DFT results

* unsupported 6-cation-layer (100) slab cleaved from ferroelectric o-HfO$_{2}$ (Pca21), c as the polar axis, 2 surface oxygen exchanged one-for-one for NH on each side per 25 Å² cell: r2SCAN+rVV10 (remark: not checked against measurements) mean cation Bader charge in cation layer 1 (counted from the surface, mean of both faces) 2.50 e, mean cation Bader charge in cation layer 2 (counted from the surface, mean of both faces) 2.63 e, mean cation Bader charge in cation layer 3 (counted from the surface, mean of both faces) 2.66 e
* unsupported 6-cation-layer (001) slab cleaved from ferroelectric o-Hf$_{0.5}$Zr$_{0.5}$O$_{2}$ (Pca21), polar c axis, alternating Hf and Zr planes, 1 O per 26 Å² cell on each surface replaced by 2 F apiece, surfaces labeled by the as-cut polarization: r2SCAN+rVV10 (remark: not checked against measurements; the film left that phase as it relaxed, and what it became depends on the search) mean cation Bader charge in cation layer 1 (counted from the polarization's positive face) 2.68 e, mean cation Bader charge in cation layer 2 (counted from the polarization's positive face) 2.66 e, mean cation Bader charge in cation layer 3 (counted from the polarization's positive face) 2.66 e, mean cation Bader charge in cation layer 4 (counted from the polarization's positive face) 2.66 e, mean cation Bader charge in cation layer 5 (counted from the polarization's positive face) 2.66 e, mean cation Bader charge in cation layer 6 (counted from the polarization's positive face) 2.68 e